DFT results

DFT (LDA) gives CaTiO3 (perovskite, 8 f.u. cell, 4 Bi in place of Ca, 4 Sc in place of Ti) (Cc (No. 9), one stress-free SQS cell, pseudocubic setting with a ≤ b ≤ c) (remark: the same calculation in PBEsol on the r2SCAN+rVV10 structure missed its lab check) an optical permittivity along a of 5.94, an optical permittivity along b of 5.94 and an optical permittivity along c of 5.94.